Simulation summary

Formula & System & Functional & Remark & Result \\
\hline
bare W(100) & one impact of a neutral 15 eV He atom, incident along the normal, on a line that passes 1.08 Å from W at the top and 1.44 Å from W 1.5 Å below the top, slab at 0 K & r²SCAN molecular dynamics & one trajectory, not a mean & final kinetic energy of the remaining atoms after 112 fs 0.97 eV; change in potential energy ΔU at the end of the trajectory, t = 112 fs 1.51 eV; E_diss (damping into the surrounding solid, end of the 112 fs run) 0.17 eV \\
bare monoclinic HfO2(-111) & one impact of a neutral 5 eV H atom, incident along the normal, aimed at a point 0.1 Å from the highest Hf atom, on a line that passes 1.69 Å from O at the top and 0.10 Å from Hf 0.9 Å below the top, slab at 0 K & r²SCAN molecular dynamics & the error in the total energy is over a tenth of the energy lost; one trajectory, not a mean & final kinetic energy of the remaining atoms after 79 fs 0.05 eV; change in potential energy ΔU at the end of the trajectory, t = 79 fs 0.11 eV; E_diss (damping into the surrounding solid, end of the 79 fs run) 0.00 eV \\
Si(100)-(2×1):Cl with one Cl per dimer Si atom & one impact of a neutral 15 eV Ar atom, incident along the normal, aimed at a point 0.1 Å from the middle of the widest gap between the top atoms, on a line that passes 1.90 Å from Si 1.2 Å below the top and 0.15 Å from Si 2.5 Å below the top, slab at 0 K & r²SCAN molecular dynamics & the total energy wasn't well conserved; one trajectory, not a mean & final kinetic energy of the remaining atoms after 602 fs 1.97 eV; change in potential energy ΔU at the end of the trajectory, t = 602 fs 7.62 eV; E_diss (damping into the surrounding solid, end of the 602 fs run) 4.20 eV \\
rearranged amorphous Si₃N₄ with NH₂ and NH groups & one impact of a neutral 25 eV Ar atom, incident along the normal, aimed at a point 0.1 Å from the highest Si atom, on a line that passes 0.60 Å from H 0.7 Å above the top and 0.66 Å from N at the top, slab at 0 K & r²SCAN molecular dynamics & the total energy wasn't well conserved; one trajectory, not a mean; a learned potential made the glass & final kinetic energy of the remaining atoms after 347 fs 6.68 eV; change in potential energy ΔU at the end of the trajectory, t = 347 fs 9.08 eV; E_diss (damping into the surrounding solid, end of the 347 fs run) 8.32 eV \\
clean Cu(111) surface & one impact of a neutral 75 eV Ar atom, incident along the normal, aimed at a point 0.1 Å from the highest Cu atom, on a line that passes 0.10 Å from Cu at the top and 1.36 Å from Cu 2.1 Å below the top, slab at 0 K & r²SCAN molecular dynamics & the pseudopotentials make the closest collision's repulsion too high; one trajectory, not a mean & final kinetic energy of the remaining atoms after 190 fs 15.97 eV; change in potential energy ΔU at the end of the trajectory, t = 190 fs 22.57 eV; E_diss (damping into the surrounding solid, end of the 190 fs run) 29.04 eV \\
amorphous SiO₂ with free OH at a surface density of 1.4 groups/nm² & one impact of a neutral 15 eV Ar atom, incident along the normal, aimed at a point 0.1 Å from the middle of the widest gap between the top atoms, on a line that passes 0.78 Å from O 3.4 Å below the top and 1.48 Å from Si 3.7 Å below the top, slab at 0 K & r²SCAN molecular dynamics & the total energy wasn't well conserved; one trajectory, not a mean; a learned potential made the glass & final kinetic energy of the remaining atoms after 312 fs 4.47 eV; change in potential energy ΔU at the end of the trajectory, t = 312 fs 4.32 eV; E_diss (damping into the surrounding solid, end of the 312 fs run) 4.72 eV \\
clean Pt(111) surface & one impact of a neutral 14.3 eV Xe atom, incident at 45° from the normal, on a line that passes 1.61 Å from Pt at the top and 0.84 Å from Pt at the top, slab at 0 K & r²SCAN molecular dynamics & one trajectory, not a mean & final kinetic energy of the remaining atoms after 341 fs 2.21 eV; change in potential energy ΔU at the end of the trajectory, t = 341 fs 1.74 eV; E_diss (damping into the surrounding solid, end of the 341 fs run) 0.74 eV \\
(0001) facet of a graphite crystal & one impact of a neutral 48 eV Ar atom, incident along the normal, aimed at a point 0.1 Å from the highest C atom, on a line that passes 0.10 Å from C at the top and 1.36 Å from C at the top, slab at 0 K & r²SCAN molecular dynamics & the whole top sheet rose, which only so small a cell allows; one trajectory, not a mean & final kinetic energy of the remaining atoms after 380 fs 11.59 eV; change in potential energy ΔU at the end of the trajectory, t = 380 fs 14.10 eV; E_diss (damping into the surrounding solid, end of the 380 fs run) 16.87 eV \\